| Crystal | Symmetry | Case | Method | Remark | Result |
|---|---|---|---|---|---|
| YSc3Al4O12 | Pm | - | SevenNet-0 (machine-learned potential) | - | formation energy -3.3 eV per atom |
| Ca3V2O8 | C2/m | Zr substituting for V, 1 in 8 | PBEsol | - | net spin moment of the cell 1 μB; largest spin moment on one atom 0.355 μB |
| Hg2MgO3 | Cmc21 | - | r2SCAN | - | formation energy -1.1 eV per atom |
| orthorhombic-II HfO2 | - | Fe incorporated on the Hf sublattice (FeHf), 1 in 8 | r2SCAN | - | net spin moment of the cell 4 μB; largest spin moment on one atom 3.039 μB |
| K2NaBi | P63/mmc | neutral Na vacancy, 32-atom cell | mBEEF | - | net spin moment of the cell 1.001 μB; largest spin moment on one atom 0.141 μB |
| Au4In2SnSb | I4/mmm | (100) surface, 5.6 Å film | HSE06 | doubtful | density of states within about 0.2 eV of the Fermi level 0.314 states/eV per atom |
| MnNi5Zn6 | Immm | - | PET-OMat-S (machine-learned potential) | - | formation energy -0.2 eV per atom |
| MnAuZn2 | I-4m2 | - | PBEsol+DMFT | - | largest lasting moment of a d shell in the paramagnet 3.310 μB; largest instantaneous moment of a d shell 3.461 μB |
| CsO4Br | I41/amd | (001)-oriented surface, 11.1 Å film | BLYP | - | electron affinity 3.3 eV |
| Nb2CN | P3m1 | neutral H interstitial (H_i), 32-atom cell | rVV10 | - | density of states within about 0.4 eV of the Fermi level 0.371 states/eV per atom |
| Ca2MgO3 | Immm | (100)-oriented surface, 9.7 Å film | MS-PBEl | - | electron affinity 1.4 eV |
| ScPtGaAl | Cmc21 | (010) surface, 9.7 Å film | HISS | - | calculated band gap 0.0 eV |